At the HSE06 on r2SCAN+rVV10 geometries level, cation-codoped polar orthorhombic ZrO₂ containing Ca (6.25% of cation sites) and Mo (6.25% of cation sites) (stress-free, Zr₂₈Ca₂Mo₂O₆₄ SQS supercell, one configuration) (remark: not checked against measurements) shows a computed band gap (counting any defect levels) of 3.25 eV. According to GGA-PBEsol, wurtzite Al0.75Sc0.25N with Si on 8.33% of the cation sites and C on 8.33% of the anion sites (stress-free, one quasi-random Al32Sc12Si4C4N44 cell) (remark: the same calculation in HSE06 missed its lab check) has a computed band gap (counting any defect levels) of 2.43 eV. At the HSE06 on r2SCAN+rVV10 geometries level, tetragonal (P42/nmc) Hf0.75Zr0.25O2 with Y on 12.5% of the cation sites and compensating vacancies on 3.12% of the O sites (stress-free, one quasi-random Hf21Zr7Y4O62 cell) (remark: not checked against measurements) shows a computed band gap (counting any defect levels) of 5.87 eV. At the r2SCAN+rVV10 level, polar o-HfO₂ with 6.25% of the cations replaced by Lu and 1.56% of the O sites left vacant as compensation ((111)-oriented film at -2% biaxial strain, single Hf₃₀Lu₂O₆₃ special quasirandom structure) (remark: not checked against measurements) shows a computed band gap (counting any defect levels) of 3.74 eV. According to r2SCAN+rVV10, one monolayer of Pb₂STe in the SnS structure type, oriented with Pb,S above and Pb,Te below (relaxed from a polar initial structure) (remark: not checked against measurements; another form is lower than the polar one) has a computed band gap of 1.29 eV. At the HSE06 on r2SCAN+rVV10 geometries level, O-substituted wurtzite Al₀.₇₅Sc₀.₂₅N (anion-site fraction 6.25%) with compensating cation vacancies (cation-site fraction 2.08%) (film orientation (0001), biaxial strain -2%, one Al₃₅Sc₁₂N₄₅O₃ SQS, switching path: uniform, via layered hexagonal) shows a computed band gap (at the transition state) of 3.12 eV. According to HSE06 on r2SCAN+rVV10 geometries, P42/nmc ZrO₂ containing 12.5 cation% Y, 6.25 cation% Ge and compensating vacancies on 3.12% of O sites (stress-free, Zr₂₆Y₄Ge₂O₆₂ SQS supercell, one configuration) (remark: not checked against measurements) has a computed band gap (counting any defect levels) of 5.58 eV. At the rev-vdW-DF2 level, the MgCl₂ (top)/ZrS₂ (bottom) bilayer with antiparallel alignment and AbC BaC stacking (stacking listed bottom to top, anions in uppercase, layers strained to a common in-plane lattice constant) (remark: not checked against measurements) shows a computed band gap of 1.08 eV. At the HSE06 on r2SCAN+rVV10 geometries level, non-polar orthorhombic (Pbcn) Hf0.75Zr0.25O2 with Ba on 3.12% of the cation sites and compensating vacancies on 1.56% of the O sites (stress-free, one quasi-random Hf23Zr8BaO63 cell) (remark: not checked against measurements) shows a computed band gap (counting any defect levels) of 5.55 eV. According to r2SCAN+rVV10, perovskite-phase PbTiO₃ (pseudomorphic (111) layer, equibiaxial strain -2%, crystal symmetry P1) (remark: not checked against measurements; functionals give different space groups; one mode may be slightly unstable) has a computed band gap of 2.19 eV. At the HSE06 on r2SCAN+rVV10 geometries level, zinc blende GaN with Be on 25% of the cation sites and Sn on 25% of the cation sites (stress-free, one quasi-random Ga24Be12Sn12N48 cell) (remark: this method missed its lab check) shows a computed band gap (counting any defect levels) of 2.25 eV. At the DFT-LDA level, an antiparallel bilayer of Bi2Te3 in AbCaB CbAcB stacking (stacking listed bottom to top, anions in uppercase) (remark: not checked against measurements) shows a computed band gap of 0.56 eV. According to r2SCAN+rVV10, polar o-Hf₀.₇₅Zr₀.₂₅O₂ with 6.25% of the cations replaced by Ba and 3.12% of the O sites left vacant as compensation (stress-free, Hf₂₃Zr₇Ba₂O₆₂ SQS supercell, one configuration) (remark: not checked against measurements) has a computed band gap (counting any defect levels) of 4.22 eV. According to optB86b-vdW, the ZrS₂/Ga₂Se₃ heterobilayer with polar α-In₂Se₃-type Ga₂Se₃ (ZrS₂ (1×1) on the four-coordinate face of the polar monolayer (1×1), the latter strained to match and polarized toward the interface) (remark: not checked against measurements; rough, as the gap is nearly or fully closed; a negative gap means that bands overlap) has a computed band gap of -0.06 eV. According to r2SCAN+rVV10, polar orthorhombic (Pca21) Hf0.25Zr0.75O2 with Ga on 12.5% of the cation sites and compensating vacancies on 3.12% of the O sites (stress-free, one quasi-random Zr21Hf7Ga4O62 cell) (remark: not checked against measurements; the polar phase is strongly distorted) has a computed band gap (counting any defect levels) of 4.30 eV. According to HSE06 on r2SCAN+rVV10 geometries, cation-codoped polar orthorhombic Hf₀.₅Zr₀.₅O₂ containing Zn (6.25% of cation sites) and W (6.25% of cation sites) (stress-free, Hf₁₄Zr₁₄Zn₂W₂O₆₄ SQS supercell, one configuration) (remark: not checked against measurements) has a computed band gap (counting any defect levels) of 3.95 eV.